DFT results

Task: estimate the AM05 result for Co substituting for Si in FeSi2 [P4/mmm] (1 in 16) (remark: doubtful: it includes the strain energy of another functional's geometry).
Answer: substitution energy 1.04 eV

Q: What does r2SCAN meta-GGA give for Ag at the In position in β-W-type Nb3In (1 in 8)?
A: The substitution energy is 1.04 eV.

Task: estimate the r2SCAN-L result for Fe at the Ni position in tetragonal SrNiGe3 [I4mm] (1 in 5) (remark: doubtful: it includes the strain energy of another functional's geometry).
Answer: substitution energy 0.95 eV

Q: What does SevenNet-l3i5 (machine-learned potential) give for Cd substituting for Pd in RhPdGa [I4mm] (1 in 9) (remark: doubtful: it relaxed to a cell whose proportions differ from the given one's by over 8%)?
A: The substitution energy is -0.22 eV.

Q: What does PET-OMat-S (machine-learned potential) give for C at the B position in hexagonal CaPdNi3B [P6/mmm] (1 in 6)?
A: The substitution energy is 0.86 eV.

Task: estimate the r2SCAN+rVV10 result for Zn at the Ga position (site 1 of 2) in triclinic MnGa2S3Te [P1] (1 in 10) (remark: doubtful: it includes the strain energy of another functional's geometry).
Answer: substitution energy 0.81 eV

Task: estimate the DFT (PBEsol) result for vanadium at the W position in rhombohedral WSi4C5 [R3m] (1 in 4).
Answer: substitution energy -0.87 eV

Q: What does rVV10 give for As at the S position (site 2 of 4) in triclinic In3Ga5Se4S4 [P1] (1 in 8)?
A: The substitution energy is 1.58 eV.

Task: estimate the DFT (PBEsol) result for Hf at the Yb position (3-fold site) in orthorhombic Yb5Cu2Cd [Fmmm] (1 in 20) (remark: doubtful).
Answer: substitution energy 1.13 eV

Task: estimate the r2SCAN meta-GGA result for Hf at the Nb position in monoclinic Nb2Mo2C3 [C2/m] (1 in 8).
Answer: substitution energy -0.94 eV

Q: What does r2SCAN meta-GGA give for Sb at the W position (site 2 of 2) in orthorhombic W2MoVSe8 [Pmm2] (1 in 4) (remark: doubtful: it includes the strain energy of another functional's geometry)?
A: The substitution energy is 4.38 eV.

Task: estimate the r2SCAN+SOC result for Cu at the Ag position (next to 9 Ag and 5 Sc) in tetragonal Sc2Ag3 [I4/mmm] (1 in 15) (remark: doubtful: it includes the strain energy of another functional's geometry).
Answer: substitution energy 0.19 eV

Q: What does DFT (PBEsol) give for Ta at the Ge position (7-fold site) in orthorhombic Pt3Ge2 [Cmcm] (1 in 12)?
A: The substitution energy is 0.66 eV.

Q: What does r2SCAN+rVV10 give for Tl at the Sn position in orthorhombic Nb2FePtSn2 [Fdd2] (1 in 8) (remark: doubtful)?
A: The substitution energy is 1.62 eV.

Task: estimate the DFT (PBEsol) result for I at the S position (site 2 of 3) in gamma-Li3PS4 (1 in 16).
Answer: substitution energy 1.10 eV

Q: What does DFT-LDA give for Ag substituting for Cu in Pt7Cu2 [P-31m] (1 in 6) (remark: doubtful: it includes the strain energy of another functional's geometry)?
A: The substitution energy is 0.48 eV.